Simulation summary

amorphous SiO2 with 4.1 OH per nm², tetrakis(dimethylamido)hafnium adsorbed on a full inhibitor layer of (dimethylamino)dimethyl(octyl)silane (bound by SiMe2(nOct)(NMe2) + H* → SiC10H23* + C2H7N; 2.8 per nm²), less one molecule per cell,, 1.45 nm² cell
functional: optB88-vdW//r2SCAN+rVV10
remark: not checked against measurements; a better pose may have been missed; one patch of a glass that a learned potential made; the reference layer relaxed to a lower form; the slab has a lower form
ΔE_ads for the molecularly adsorbed state (negative = stable): -1.16 eV

bare W(110) surface, dimethylbis(methylcyclopentadienyl)hafnium adsorbed on a full inhibitor layer of butanethiol (bound by BuSH → C4H9S* + ½ H2; 6.1 per nm²), less one molecule per cell,, supercell area of 1.48 nm²
functional: rev-vdW-DF2//r2SCAN+rVV10
remark: not checked against measurements; the reference layer relaxed to a lower form
ΔE_ads for the molecularly adsorbed state (negative = stable): -0.58 eV

native-oxide model for ruthenium consisting of a disordered RuO2 layer on Ru(0001) with 3.8 OH per square nanometre, tetrakis(dimethylamido)hafnium adsorbed on a full inhibitor layer of acetylacetone (enol) (bound by Hacac + OH* → C5H7O2* + H2O; 2.5 per nm²), supercell area of 1.57 nm²
functional: optB88-vdW//r2SCAN+rVV10
remark: not checked against measurements; its electronic state is in doubt; one patch of a glass that a learned potential made
ΔE_ads for the molecularly adsorbed state (negative = stable): -1.72 eV

HfO2 (amorphous, bare surface), HfCl4 adsorbed on a full inhibitor layer of aniline (bound by aniline → C6H6N* + H*; 1.7 per nm²), supercell area of 1.19 nm²
functional: ωB97M-V//r2SCAN+rVV10
remark: not checked against measurements; one patch of a glass that a learned potential made
ΔE_ads for the molecularly adsorbed state (negative = stable): -2.75 eV

Si(100) (2×1) reconstructed surface with every dimer atom capped by one Cl, tetrakis(ethylmethylamido)hafnium adsorbed, supercell area of 1.18 nm²
functional: optB88-vdW//r2SCAN+rVV10
remark: not checked against measurements; an electron probably moves on adsorption; crowded by its periodic images
ΔE_ads for the molecularly adsorbed state (negative = stable): -1.04 eV

amorphous Si3N4 with 4.3 NH2 and 4.3 NH per nm², carrying the product of N-H* + CoCp2 → N-Co(C5H5)* + CpH, H2 adsorbed, supercell area of 1.16 nm²
functional: ωB97M-V//r2SCAN+rVV10
remark: not checked against measurements; a bond of the adsorbed molecule is much longer than in the gas; includes a rearrangement of the surface; one patch of a glass that a learned potential made; the precursor's own reaction is doubtful; the reference surface relaxed to a lower form; the slab has a lower form
ΔE_ads for the molecularly adsorbed state (negative = stable): -0.27 eV

hydroxylated m-ZrO2(-111), bridging OH coverage 4.5 nm⁻², MoCl5 adsorbed on a full inhibitor layer of ethanol (bound by EtOH + OH* → C2H5O* + H2O; 4.5 per nm²), less one molecule per cell,, supercell area of 1.33 nm²
functional: rev-vdW-DF2//r2SCAN+rVV10
remark: not checked against measurements; includes a rearrangement of the surface
ΔE_ads for the molecularly adsorbed state (negative = stable): -1.49 eV

bare Pt(111) surface, (cyclopentadienyl)tris(dimethylamido)hafnium adsorbed, supercell area of 1.07 nm²
functional: r2SCAN+rVV10
remark: its electronic state is in doubt
ΔE_ads for the molecularly adsorbed state (negative = stable): -3.34 eV

bare Cu(110) surface, tetrakis(dimethylamido)hafnium adsorbed on a full inhibitor layer of aniline (bound by aniline → C6H6N* + ½ H2; 3.7 per nm²), less one molecule per cell,, supercell area of 1.08 nm²
functional: r2SCAN+rVV10
remark: not checked against measurements
ΔE_ads for the molecularly adsorbed state (negative = stable): -1.68 eV

clean TiSi2(001) with the C54 structure, H2 adsorbed on a full inhibitor layer of pyridine (bound by pyridine → C5H4N* + H*; 3.8 per nm²), supercell area of 1.57 nm²
functional: r2SCAN+rVV10
remark: this method missed its lab check on layers' densities and losses; the slab has a lower form
ΔE_ads for the molecularly adsorbed state (negative = stable): -0.14 eV

amorphous Al2O3 with 7.2 OH per nm², carrying the product of O-H* + MoOF4 → O-MoOF3* + HF, H2 adsorbed, 1.11 nm² cell
functional: HSE06-D3(BJ)//r2SCAN+rVV10
remark: not checked against measurements; one patch of a glass that a learned potential made; the slab has a lower form
ΔE_ads for the molecularly adsorbed state (negative = stable): -0.11 eV

bare TiN(100), bis(ethylcyclopentadienyl)ruthenium adsorbed on a full inhibitor layer of 1,2-ethanedithiol (bound by ethanedithiol → C2H5S2* + ½ H2; 3.4 per nm²), 1.78 nm² cell
functional: rev-vdW-DF2//r2SCAN+rVV10
remark: not checked against measurements; the reference layer relaxed to a lower form
ΔE_ads for the molecularly adsorbed state (negative = stable): -0.79 eV

bare Ru(10-10) surface, HfCl4 adsorbed on a full inhibitor layer of (dimethylamino)trimethylsilane (bound by SiMe3(NMe2) → SiC5H14N* + ½ H2; 2.2 per nm²), supercell area of 0.92 nm²
functional: optB88-vdW//r2SCAN+rVV10
remark: not checked against measurements; it binds more strongly between the inhibitors; its electronic state is in doubt; r2SCAN+rVV10's magnetism here may be an artefact
ΔE_ads for the molecularly adsorbed state (negative = stable): -0.92 eV

bare Mo(110) surface, MoF6 adsorbed on a full inhibitor layer of (dimethylamino)trimethylsilane (bound by SiMe3(NMe2) → SiC5H14N* + ½ H2; 2.0 per nm²), less one molecule per cell,, supercell area of 1.54 nm²
functional: optB88-vdW//r2SCAN+rVV10
remark: not checked against measurements
ΔE_ads for the molecularly adsorbed state (negative = stable): -3.49 eV

hydroxylated (0001) surface of wurtzite ZnO with 5.6 bridging OH groups per nm², tricarbonyl(2,3-dimethylbutadiene)ruthenium adsorbed, supercell area of 1.08 nm²
functional: optB88-vdW//r2SCAN+rVV10
remark: not checked against measurements; a lower, reacted state exists; the polar slab has an unscreened field
ΔE_ads for the molecularly adsorbed state (negative = stable): -0.86 eV

amorphous MoO3 with 4.1 OH/nm² (model of the native oxide on Mo), H2O adsorbed on a full inhibitor layer of 3-hexyne (bound by hexyne + H* → C6H11*; 2.7 per nm²), supercell area of 1.46 nm²
functional: r2SCAN+rVV10
remark: this method missed its lab check on layers' densities and losses; one patch of a glass that a learned potential made
ΔE_ads for the molecularly adsorbed state (negative = stable): -0.97 eV

dimerized (100) face of Si0.5Ge0.5 (2×1 reconstruction, every dimer atom singly Cl-terminated), SiCl4 adsorbed, supercell area of 1.22 nm²
functional: ωB97M-V//r2SCAN+rVV10
remark: not checked against measurements; one random arrangement of the alloy
ΔE_ads for the molecularly adsorbed state (negative = stable): -0.32 eV

bare W-terminated WC(0001), HfCl4 adsorbed on a full inhibitor layer of (dimethylamino)trimethylsilane (bound by SiMe3(NMe2) → SiC4H12N* + CH3*; 1.1 per nm²), supercell area of 0.88 nm²
functional: r2SCAN+rVV10
remark: not checked against measurements
ΔE_ads for the molecularly adsorbed state (negative = stable): -1.86 eV

OH-terminated a-WO3 (4.1 OH/nm²) as a model for tungsten native oxide, MoO2Cl2 adsorbed on a full inhibitor layer of trimethoxy(propyl)silane (bound by Si(nPr)(OMe)3 + H* → SiC5H13O2* + CH4O; 2.0 per nm²), supercell area of 1.46 nm²
functional: ωB97M-V//r2SCAN+rVV10
remark: not checked against measurements; one patch of a glass that a learned potential made
ΔE_ads for the molecularly adsorbed state (negative = stable): -0.74 eV